DFT results

1. sapphire (Al2O3), As atom occupying an O lattice site, spin state with total moment 1 μB for defect charge +2 and 0 μB for defect charge +1: HSE06 (remark: one charge is never the lowest (negative U); such values missed their lab check) luminescence band width at 0 K for capture of an electron by the defect with charge +2 0.70 eV, emission FWHM at 0 K for hole capture in charge state +1 0.64 eV
2. o-HfO2 [Pca2_1, no. 29], W atom occupying a Hf lattice site, spin state with total moment 1 μB for defect charge +1 and 2 μB for defect charge 0: r2SCAN (remark: such values missed their lab check) luminescence band width at 0 K for capture of an electron by the defect with charge +1 0.52 eV, emission FWHM at 0 K for hole capture in charge state 0 0.51 eV
3. 4H-SiC [P6_3mc, no. 186], defect pair of a Mg atom occupying a Si lattice site and the C self-interstitial, quasi-cubic (k) Si site, total magnetic moment 1 μB for q = +1 and 0 μB for q = 0, metastable configuration for q = +1: DD-r2SCAN (remark: such values missed their lab check) luminescence band width at 0 K for capture of an electron by the defect with charge +1 0.42 eV